First-principles data

Fe₆MoTi₂ (P6₃/mmc, No. 194) by DFT (r2SCAN) => volume 13 Å³/atom
Zn₄Mn₄Ba₃As₄Te₅ (P4₂/mmc, No. 131) by r2SCAN+rVV10 => volume 26 Å³/atom